Computed values

GGA-PBEsol predicts that Na8Tl2Cl3F5Br2 [Pm] has a mean interatomic distance between chlorine and its 6 nearest neighbouring atoms of 2.904 Å and a mean interatomic distance between fluorine and its 6 nearest neighbouring atoms of 2.544 Å.

GGA-PBEsol gives SnPbPCl [No. 10] a mean interatomic distance between chlorine and its 6 nearest neighbouring atoms of 3.119 Å.